With transition-state theory on ωB97M-V//r2SCAN+rVV10, we obtain for the reaction O-H* + Ru(chd)(CO)3 → O-Ru(CO)3(chd·H)* (Ru(chd)(CO)3 = tricarbonyl(1,3-cyclohexadiene)ruthenium) at a full inhibitor layer of bis(dimethylamino)dimethylsilane (bound by SiMe2(NMe2)2 + H* → SiC4H12N* + C2H7N; 2.1 per nm²), less one molecule per cell, on amorphous SiO2 with 4.1 OH per nm² (1.45 nm² cell, gas at 10 Pa) (remark: not checked against measurements; an unconfirmed saddle; one patch of a glass that a learned potential made; the reference layer relaxed to a lower form; the slab has a lower form; with estimated vibrations) a log10 of the rate constant of the reaction from the adsorbed state in s⁻¹ (250 °C) of -2.0.

With transition-state theory on rev-vdW-DF2//r2SCAN+rVV10, we obtain for the reaction [C7H5O2]* + Ru(tmm)(CO)3 → [C7H5O2]Ru(tmm)(CO)2* + CO (Ru(tmm)(CO)3 = tricarbonyl(trimethylenemethane)ruthenium) at a full inhibitor layer of benzoic acid (bound by PhCOOH + NH2* → C7H5O2* + NH3; 4.3 per nm²) on amorphous Si3N4 film surface with NH2 and NH site densities of 4.3 and 4.3 nm⁻², respectively (1.16 nm² cell, gas at 10 Pa) (remark: not checked against measurements; from a constrained structure, not a true saddle; its edge-sharing tetrahedra may be unusually reactive; one patch of a glass that a learned potential made; the slab has a lower form; with estimated vibrations) a log10 of the rate constant of the reaction from the adsorbed state in s⁻¹ (250 °C) of -40.3.

With transition-state theory on ωB97M-V//r2SCAN+rVV10, we obtain for the reaction O-H* + Ru(EtCp)(NC4H4) → O-Ru(NC4H4)* + EtCpH (Ru(EtCp)(NC4H4) = (ethylcyclopentadienyl)(pyrrolyl)ruthenium) on amorphous HfO2 surface bearing 6.7 OH groups per nm² (1.19 nm² cell, gas at 10 Pa) (remark: r2SCAN+rVV10 missed its lab check on sticking probabilities; one patch of a glass that a learned potential made; with estimated vibrations) a log10 of the rate constant of the reaction from the adsorbed state in s⁻¹ (250 °C) of -14.9.